B3LYP-D4/C-PCM run on TS1 for Zn–S cleavage by H3PO4 in the ZnS cluster model Zn(OH)(H2O)2-SH in aqueous solution, 3 further explicit waters, etchant at 1 mol/L, a path on which the metal first binds the new group; at this point: Zn-O forms finished: Zn-S distance (bond to the leaving group) = 2.276 Å, magnitude of the imaginary frequency = 92 cm-1, Zn-O distance (forming bond) = 2.532 Å, angle between the forming bond and the bond to the leaving group = 90 degrees